AlGa3As2Sb2 (No. 160), +2% uniaxial strain parallel to [1-100]
functional: GAM
computed Eg: 0.00 eV

BaSe2 (No. 12)
functional: r²SCAN
remark: doubtful: the k-mesh, or the interpolation on it, may be too coarse
computed Eg: 0.82 eV

Pb4P2IBr (No. 10), cell parameters taken from Ba4P2IBr
functional: LC-ωPBE
computed Eg: 4.09 eV

Mg2ZrTaN4 (P2/m)
functional: HSE06
computed Eg: 0.00 eV

Zn3Mg2S2Se3 (No. 160)
functional: PBE0
computed Eg: 3.41 eV

InSbO4 (No. 63)
functional: DD-PBE0
computed Eg: 3.51 eV

GaBP2 (P-4m2), +1.6% uniaxial strain along [100], other dimensions held
functional: evGW@r²SCAN
computed Eg: 1.52 eV

Ca3Fe2PbO9 (P-3m1)
functional: HSE12s
remark: doubtful: it relaxed to a cell whose proportions differ from the given one's by over 8%
computed Eg: 0.00 eV

ZnNiPtZr (No. 44)
functional: HSE12s
computed Eg: 0.00 eV

ScGaY2N4 (Cmmm)
functional: r²SCANh
computed Eg: 1.70 eV

FrOsF6 (R-3m), +2% biaxial strain in the (10-10) plane
functional: r²SCANh
computed Eg: 3.33 eV

BiGa2Al3As6 (P3m1)
functional: HISS
computed Eg: 0.54 eV

YSc2InN4 (I4/mmm), +1% uniaxial strain along [110]
functional: HSE06
computed Eg: 1.65 eV

AlAuO2 (No. 33)
functional: r²SCAN
computed Eg: 2.12 eV

ZnIr2Ba2 (No. 71)
functional: HSE03
computed Eg: 0.00 eV

Li3Sb (No. 225), sheared by +2.4% between the [110] and [001] axes
functional: AM05
computed Eg: 0.60 eV
experiment: unstrained Li3Sb (β, Fm-3m): band gap = 1.25 eV

Mg2PdY3 (No. 123)
functional: HSE06
computed Eg: 0.00 eV

MgS (P42/mnm), on the lattice of MgSe
functional: r²SCAN
computed Eg: 3.42 eV

Zn2Pt2AgLa (No. 66)
functional: LDA
computed Eg: 0.00 eV

InAgSeTe (No. 24)
functional: r²SCANh
computed Eg: 0.96 eV

ScAuO2 (P63/mmc), -0.5% biaxial strain in the (0001) plane
functional: PBEsol
computed Eg: 1.77 eV

LaBaNaI6 (No. 143)
functional: mTASK
computed Eg: 3.44 eV

ordered Rb1.75Li0.25O (No. 215)
functional: HSE06
computed Eg: 2.65 eV

ZrCaN2 (No. 166), at a pressure of 4.5 GPa
functional: LC-ωPBE
computed Eg: 6.26 eV